Al replacing Hf complexed with Nb replacing Hf in monoclinic hafnium(IV) oxide (charge -1, spin 1/2, about C1 symmetry, nucleus: Nb with 7 O at 2.02 to 2.25 Å, part of the defect and with the most spin) was studied in DD-PBE0 on HSE06 geometries (remark: not checked against measurements), where its ⁹³Nb NQCC equals 113 MHz.